Calculated properties

* hydroxylated m-HfO₂(-111) surface with terminal OH, bridging OH and H₂O coverages of 2.3, 2.3 and 2.3 nm⁻², surface O atom (bonded to H and Hf, and to Al of the adsorbate; level with the adsorbate-free surface's top heavy atom) beside the adsorbed product of the step O-H* + AlMe2(OiPr) → O-AlMe(OiPr)* + CH4, 0.76 nm⁻² coverage: r2SCAN on r2SCAN+rVV10 geometries (remark: the product may have lower forms) ground-state Bader charge of O -1.45 e, Bader charge on core-ionised O, counting the hole's positive charge -0.90 e
* clean anatase-TiO₂(101) slab, surface O atom (bonded to 2 Ti, and to Cl of the adsorbate; 0.1 Å above the adsorbate-free surface's top heavy atom) beside reacted ClF3 (split into ClF2 (on O) and F (on Ti)), 0.86 nm⁻² coverage: r2SCAN on r2SCAN+rVV10 geometries (remark: other products may be lower) ground-state Bader charge of O -0.98 e, Bader charge on core-ionised O, counting the hole's positive charge -0.65 e